Task: estimate the r2SCAN result for Nb3ZrO8 [Cmmm] (+3.6% biaxial strain in the (010) plane, other dimensions held).
Answer: strain energy 51.13 meV/atom and mean in-plane stress (negative in compression) 20.47 GPa